DFT results

## Cs2Cd2SPo2 [C2/m]
HISS results
calculated E_g^dir: 1.997 eV
m_h* (harmonic average over directions): 0.453 m_e

## Y3Rh4In7 [P-1]
HSE06 results
N(E) within ~0.4 eV of E_F: 0.439 states/eV per atom

## WMoS2Se2 [C2/m], sheet, 2 layers
r²SCAN results
conduction band minimum below the vacuum level: 4.37 eV

## Ag2Al3 [R-3m]
WC results
N(E) within ~0.2 eV of E_F: 0.348 states/eV per atom